At the PET-OMAD-S (machine-learned potential) level, PdRh5Ti2 [I4/mmm, #139] (remark: without LO-TO splitting) shows a highest phonon wavenumber at q = 0 (without LO–TO splitting) of 268 cm^-1.

According to SevenNet-l3i5 (machine-learned potential), Hg3Lu2Y [P4/mmm, #123] has a stiffness matrix element C44 of 19.28 GPa, a VRH Poisson's ratio of 0.405, a longitudinal wave velocity of the polycrystalline aggregate of 2.767 km/s, a polycrystalline transverse sound velocity of 1.108 km/s and a Debye characteristic temperature from elastic data of 127.8 K.